{"formula": "ZrMn2Pd9", "sg": "P4/mmm", "case": "-1.2% uniaxial strain along [100]", "xc": "PBEsol+DMFT", "largest lasting moment of a d shell in the paramagnet [μB]": 4.058, "largest instantaneous moment of a d shell [μB]": 4.144}
{"formula": "V4MoSi3C8", "sg": "P3m1", "xc": "HSE06", "remark": "doubtful: it includes the strain energy of another functional's geometry", "formation energy [eV per atom]": 0.10}
{"formula": "tetragonal FeAlSn", "sg": "I4mm", "case": "+1.5% biaxial strain parallel to (001)", "xc": "SOGGA11", "density of states within about 0.2 eV of the Fermi level [states/eV per atom]": 0.227, "mean Fermi velocity [10⁵ m/s]": 5.223, "spin polarisation near the Fermi level [%]": 89.54, "largest spin moment on one atom [μB]": 1.207, "energy relative to the unstrained cell [meV/atom]": 1.688, "mean in-plane stress, positive in tension [GPa]": 1.350}
{"formula": "monoclinic Ti6Sb2O", "sg": "C2/m", "xc": "LDA", "remark": "doubtful: it includes the strain energy of another functional's geometry", "formation energy [eV per atom]": -0.98}
{"formula": "monoclinic MoPt2Se5Te", "sg": "Cm", "case": "+1.5% strain applied along the [010] axis", "xc": "optPBE-vdW", "remark": "doubtful: the gap is so narrow that the bands may be crossed or inverted", "theoretical smallest direct gap [eV]": 0.127}
{"formula": "Cs4K2SbP", "sg": "P-6m2", "case": "+1% uniaxial strain along [0001]", "xc": "HSE06", "mean transverse strain [%]": -0.213}
{"formula": "monoclinic InGaB4As6", "sg": "Cm", "case": "-1% strain applied along the [001] axis", "xc": "HSE06", "longest distance from As to its first shell of neighbours [Å]": 2.158, "mean transverse strain [%]": 0.236}
{"formula": "rhombohedral LiNi4Sb2", "sg": "R-3m", "xc": "PBEsol", "density [g/cm³]": 7.501, "mean distance to the nearest neighbour [Å]": 2.498, "lattice constant a [Å]": 4.058, "lattice constant c [Å]": 22.59, "mean distance from the Li site to its 14 nearest neighbours [Å]": 3.215}
{"formula": "rhombohedral tungsten disulfide", "case": "+0.5% strain applied along the [1-100] axis", "measured": "unstrained WS2 (3R, R3m): smallest direct gap = 2.06 eV (77 K, A exciton transition energy, exciton binding not added)", "xc": "rev-vdW-DF2", "theoretical smallest direct gap [eV]": 1.838}
{"formula": "monoclinic ZrTi2WC4", "sg": "C2/m", "xc": "r2SCAN+D3(BJ)+SOC", "formation energy [eV per atom]": -0.80}
{"formula": "Sr2CN2H2", "sg": "P-3m1", "xc": "HSE06+BSE", "binding energy of the lowest direct exciton [eV]": 0.951, "energy of the lowest bright exciton [eV]": 3.915, "refractive index at 589 nm with excitons": 2.007}
{"formula": "rhombohedral MgNb2Pt4Zn", "sg": "R-3m", "xc": "optB88-vdW", "density of states within about 0.2 eV of the Fermi level [states/eV per atom]": 0.711}
{"formula": "tetragonal ordered Si0.3Ge0.7", "sg": "I-4m2", "case": "uniaxial ε_[100] = +2.4%, ε⊥ = 0", "xc": "GFN1-xTB (tight binding)", "remark": "doubtful: the gap is so narrow that the bands may be crossed or inverted", "theoretical smallest direct gap [eV]": 0.130}
{"formula": "Ca4Zn2N2BiSb", "sg": "P4/mmm", "case": "+4.5% shear strain between [001] and [110]", "xc": "MACE-MPA-0 (machine-learned potential)", "energy relative to the unstrained cell [meV/atom]": 5.801, "shear stress [GPa]": 1.972}
{"formula": "trigonal TiPt2SSe5", "sg": "P3m1", "xc": "GFN1-xTB (tight binding)", "remark": "doubtful: it relaxed to a cell whose proportions differ from the given one's by over 8%", "lowest optical phonon at the zone centre (negative if imaginary) [cm⁻¹]": -45.98}
{"formula": "tetragonal Hf5Sb4", "sg": "I4/m", "xc": "PET-OMAD-S (machine-learned potential)", "volume [Å³ per atom]": 24.0}
{"formula": "monoclinic Y3Sc3C2", "sg": "C2/m", "case": "ordered C2/m structure with 61% unlike-atom pairs", "xc": "SevenNet-l3i5 (machine-learned potential)", "formation energy [eV per atom]": -0.36}
{"formula": "monoclinic C2H4N2Se2", "sg": "P21/c", "xc": "DD-r2SCANH", "theoretical smallest direct gap [eV]": 3.652}
{"formula": "trigonal Sc2In3AlN6", "sg": "P3m1", "case": "(0001)-plane biaxial strain: +3.6%, cell clamped out of plane", "xc": "HSE06", "theoretical smallest direct gap [eV]": 2.176, "energy relative to the unstrained cell [meV/atom]": 44.24, "mean in-plane stress, positive in tension [GPa]": 16.30}
{"formula": "rhombohedral LiSc4Co2", "sg": "R-3m", "case": "constrained to the LiSc4Ir2 lattice", "xc": "PET-OMat-S (machine-learned potential)", "shear modulus (Hill average) [GPa]": 11.19, "Young's modulus (Hill average) [GPa]": 31.46, "elastic constant C11 [GPa]": 70.80, "elastic constant C12 [GPa]": 42.02, "elastic constant C13 [GPa]": 53.74, "elastic constant C33 [GPa]": 60.32}
{"formula": "tetragonal Ru2PtAl3", "sg": "P4/mmm", "case": "under an applied pressure of 5 GPa", "xc": "HSE06", "density of states within about 0.2 eV of the Fermi level [states/eV per atom]": 0.195}
{"formula": "HfCo2Ga", "sg": "P42/mmc", "measured": "HfCo2Ga (L2_1, Fm-3m): saturation moment per atom = 0.135 μB", "xc": "PBEsol", "net magnetic moment [μB per atom]": 0.18}
{"formula": "orthorhombic SnClI", "sg": "Pnma", "case": "-0.5% strain applied along the [010] axis", "xc": "HSE06@PBE", "theoretical band gap [eV]": 3.13}
{"formula": "orthorhombic Nb2Ir5Al", "sg": "Pmmm", "xc": "r2SCAN", "theoretical band gap [eV]": 0.00}